Simulation summary

Ta2AsPO10 (space group P-4m2) by LDA → mean electron mass 0.76 electron masses